Computed values

Formula, System, Functional, Remark, Lowest segregation energy relative to an interstitial site in bulk TiSi2 (negative = favored) [eV]
interstitial O at the (011) twin boundary in C54 TiSi2, "one solute atom per 1.13 nm², with a the shortest axis and c the longest", GGA-PBEsol, not checked against measurements, -0.72
interstitial H at the metastable form of the coincidence interface of C54 TiSi2(001) with N-terminated TiN(111), "one solute atom per 1.38 nm², matched at 7:19 surface cells, rotated by 4.2°, TiN strained by -3.1% and -3.6%, with a the shortest axis and c the longest", GGA-PBEsol, "not checked against measurements; an idealized interface, with no sites tried inside the TiN; the clean interface may be only metastable", -0.65